First-principles data

At the r2SCAN+rVV10 level, polar orthorhombic (Pca21) ZrO2 with Ti on 12.5% of the cation sites ((001) film at +2% biaxial strain, one quasi-random Zr28Ti4O64 cell, uniform polarization reversal with oxygen crossing the cation planes, through Pbcm) shows a volume per cation site (at the transition state) of 33.27 Å³ and a computed band gap (at the transition state) of 3.08 eV.
At the ωB97M(2) with measured sublimation enthalpies and rev-vdW-DF2's formation energy of the solid level, the reaction TiCpCl3(g) + 15 AlH(CH3)2(g) → Al3Ti(s) + AlCp(g) + 10 Al(CH3)3(g) + AlCl3(g) + 15/2 H2(g) (remark: the same calculation in ωB97M-V missed its lab check) shows a reaction enthalpy at 298 K of -5.82 eV.
According to r2SCAN meta-GGA, the recoil ejection of OH from the surface of a-HfO2 with OH at 6.7 per 100 Å² (kick along the outward normal to the group OH as a whole, which has 2 O-Hf bonds to the surface and whose O lies 1.41 Å below the highest atom, 1.19 nm² cell at 0 K) (remark: not checked against measurements; a learned potential made the glass) has a frozen-atom removal energy (to take neutral OH far away with every atom frozen) of 6.42 eV.
According to optB88-vdW//rev-vdW-DF2, fluorine loss from adsorbed MoF2 (MoF2* → MoF* + F*) on the Mo/Si-terminated (110) slab of tetragonal MoSi2 (remark: the same calculation in rev-vdW-DF2 missed its lab check) has an activation barrier from the adsorbed reactant of 0.74 eV.